First-principles data

- Ag5In4 (P-1), (010) surface, 9.1 Å film: PET-OMAD-S (machine-learned potential) (remark: doubtful) surface energy 0.79 J/m²
- tetragonal Co3Ag2Cu2 (100) (I4mm, #107), 4.0 Å thick: PBEsol surface energy 1.87 J/m²
- TiNb7 (I4/mmm), (100) surface, 11.5 Å film: HSE06 (remark: doubtful: it includes the strain energy of another functional's geometry) surface energy 2.21 J/m²
- Ca2Hf3O8 (C2/m), (100) surface, 15.7 Å film: MACE-MPA-0 (machine-learned potential) surface energy 0.75 J/m²